Task: estimate the MACE-MPA-0+D3(BJ) (machine-learned potential) result for ordered Mg0.5Zn0.5O [R-3m].
Answer: ΔHf -2.23 eV/atom

Q: What does GGA-PBE give for Ba3PBi [P-6m2]?
A: The ΔHf is -0.80 eV/atom.

Q: What does GGA-PBEsol give for MnNi6S8 [Fm-3m] (remark: doubtful: it includes the strain energy of another functional's geometry)?
A: The ΔHf is -0.41 eV/atom.

Q: What does GGA-PBE give for LiNa5S6 [Amm2]?
A: The ΔHf is -0.84 eV/atom.